Calculated properties

[GGA-PBEsol] trigonal Ti2CN (space group P-3m1), +1.5% uniaxial strain along [0001]: average DOS within approximately ±0.2 eV of the Fermi level = 0.415 states/eV per atom, average electron speed at the Fermi level = 3.751 10⁵ m/s
[revPBE] tetragonal Ir-Ni-Cu-Al compound IrNi2CuAl2 (space group P-4m2) (remark: doubtful): average DOS within approximately ±0.2 eV of the Fermi level = 0.722 states/eV per atom
[GGA-PBEsol] orthorhombic Ru-Ir compound Ru3Ir (space group Pmm2), -1.5% biaxial strain in the (010) plane: average DOS within approximately ±0.2 eV of the Fermi level = 0.782 states/eV per atom, average electron speed at the Fermi level = 6.031 10⁵ m/s, energy difference ΔE with respect to the unstrained lattice = 15.70 meV/atom, average in-plane stress (tensile positive) = -12.69 GPa
[GGA-PBE] trigonal Ir-Co compound IrCo2 (space group P-3m1), at 5 GPa (remark: not the ground state): average DOS within approximately ±0.2 eV of the Fermi level = 1.282 states/eV per atom, average electron speed at the Fermi level = 3.252 10⁵ m/s, spin polarization around the Fermi energy = -15.46 %, largest atomic spin magnetic moment = 1.648 μB
[revPBE] cubic Y-Au-In compound YAu4In (space group F-43m) (remark: doubtful): average DOS within approximately ±0.2 eV of the Fermi level = 0.123 states/eV per atom
[LAK] CoNiSi4 (space group R-3m), +3% biaxial strain in the (0001) plane: average DOS within approximately ±0.2 eV of the Fermi level = 0.180 states/eV per atom
[r2SCAN+rVV10] Cr2ZrCN2 (space group I4mm), -2.4% biaxial strain in the (001) plane: average DOS within approximately ±0.2 eV of the Fermi level = 0.415 states/eV per atom, spin polarization around the Fermi energy = 63.41 %, largest atomic spin magnetic moment = 2.808 μB
[GGA-PBEsol] orthorhombic tungsten titanium oxide WTiO4 (space group Cmmm), +1.5% shear strain between [010] and [100]: average DOS within approximately ±0.2 eV of the Fermi level = 0.584 states/eV per atom, energy difference ΔE with respect to the unstrained lattice = 0.347 meV/atom, shear stress τ = 0.699 GPa